Simulation summary

r²SCAN gives SmCrTeO6 (P-31c) a mean linear thermal expansion at 300 K in the full quasi-harmonic approximation by r2SCAN of 4.0 10⁻⁶/K and a share of the positive part of the expansion at 300 K that modes with a negative Grüneisen parameter cancel, by r2SCAN of 5 %.